Task: estimate the hybrid DFT (HSE06) result for rhombohedral Sr₃SmRhO₆ (R3̄c).
Answer: electronic permittivity 4.17, refractive index 2.04, birefringence 0.178, reflectance below the gap 0.117 and electronic polarisability 19.5 Å³ per formula unit

Q: What does hybrid DFT (HSE06) give for CaTi2O4-type MgCr₂O₄?
A: The electronic permittivity is 4.60, the refractive index is 2.15, the birefringence is 0.056, the reflectance below the gap is 0.133 and the electronic polarisability is 8.54 Å³ per formula unit.
Experimentally, MgCr2O4 (picrochromite, cubic, Fd-3m) has a refractive index of 2 (at 589 nm).

Q: What does DFT (r2SCAN) give for tetragonal Zn₂SnS₄ (I4̄2m)?
A: The electronic permittivity is 5.66, the ionic permittivity is 3.02, the refractive index is 2.38, the birefringence is 0.062, the reflectance below the gap is 0.167 and the electronic polarisability is 22.9 Å³ per formula unit.

Task: estimate the r²SCAN+U and HSE06 result for tetragonal CsMnF₄ (P4/n).
Answer: electronic permittivity 2.43, ionic permittivity 4.63, refractive index 1.56, birefringence 0.010, reflectance below the gap 0.048 and electronic polarisability 7.77 Å³ per formula unit

Q: What does DFT (r2SCAN) give for hexagonal WSi₂?
A: The electronic permittivity is 26.1, the ionic permittivity is 24.7, the refractive index is 5.11, the birefringence is 0.090, the reflectance below the gap is 0.453 and the electronic polarisability is 8.53 Å³ per formula unit.
In experiments on WSi2 (C11b, I4/mmm), the refractive index is 1.159 (single crystal, at 193.7 nm, in the basal plane, reflectivity and ellipsometry).

Task: estimate the DFT (r2SCAN) result for rhombohedral CsCa(NO₂)₃ (R3).
Answer: electronic permittivity 2.50, ionic permittivity 2.51, refractive index 1.58, birefringence 0.015, reflectance below the gap 0.051 and electronic polarisability 13.4 Å³ per formula unit

Q: What does r²SCAN and r²SCAN+rVV10 give for monoclinic KHgSbS₃ (C2/c)?
A: The electronic permittivity is 5.96, the ionic permittivity is 8.02, the refractive index is 2.44, the birefringence is 0.125, the reflectance below the gap is 0.175 and the electronic polarisability is 23.6 Å³ per formula unit.

Task: estimate the hybrid DFT (HSE06) result for orthorhombic Bi(HSeO₃)(SeO₃) (Cmc2₁).
Answer: electronic permittivity 3.19, refractive index 1.79, birefringence 0.232, reflectance below the gap 0.080 and electronic polarisability 16.5 Å³ per formula unit

Task: estimate the r²SCAN and HSE06 result for hexagonal La₃NiInS₇ (P6₃).
Answer: electronic permittivity 6.31, ionic permittivity 9.85, refractive index 2.51, birefringence 0.049, reflectance below the gap 0.185 and electronic polarisability 43.2 Å³ per formula unit

Q: What does hybrid DFT (HSE06) give for orthorhombic BaZn₂O₃ (Immm)?
A: The electronic permittivity is 4.08, the refractive index is 2.02, the birefringence is 0.004, the reflectance below the gap is 0.114 and the electronic polarisability is 9.63 Å³ per formula unit.

Task: estimate the hybrid DFT (HSE06) result for wurtzite BeO (P63mc).
Answer: electronic permittivity 2.94, refractive index 1.71, birefringence 0.016, reflectance below the gap 0.069 and electronic polarisability 1.28 Å³ per formula unit
Experiment gives it an electronic permittivity of 2.93 (infrared Lorentz oscillator parameter), a refractive index of 1.72 (hexagonal, at 589 nm) and a size of the birefringence of 0.015 (bromellite, at 589 nm).

Task: estimate the hybrid DFT (HSE06) result for CsMn4Cl9 (I41/a).
Answer: electronic permittivity 3.07, refractive index 1.75, birefringence 0.006, reflectance below the gap 0.075 and electronic polarisability 33.7 Å³ per formula unit

Task: estimate the hybrid DFT (HSE06) result for Cs2TcF6 (P-3m1).
Answer: electronic permittivity 2.33, refractive index 1.53, birefringence 0.030, reflectance below the gap 0.043 and electronic polarisability 12.4 Å³ per formula unit

Q: What does hybrid DFT (HSE06) give for Mg3Nb2O8 (Cmce)?
A: The electronic permittivity is 3.30, the refractive index is 1.82, the birefringence is 0.012, the reflectance below the gap is 0.084 and the electronic polarisability is 16.1 Å³ per formula unit.

Q: What does hybrid DFT (HSE06) give for monoclinic Sr₂Al(CO₃)F₅ (P2₁/c)?
A: The electronic permittivity is 2.25, the refractive index is 1.50, the birefringence is 0.081, the reflectance below the gap is 0.040 and the electronic polarisability is 10.8 Å³ per formula unit.
When it is measured, the refractive index is 1.527 (stenonite, monoclinic, at 589 nm, single value).

Task: estimate the hybrid DFT (HSE06) result for cubic Na₂PtH₆ (Fm3̄m).
Answer: electronic permittivity 3.10, refractive index 1.76, birefringence 0.000, reflectance below the gap 0.076 and electronic polarisability 9.42 Å³ per formula unit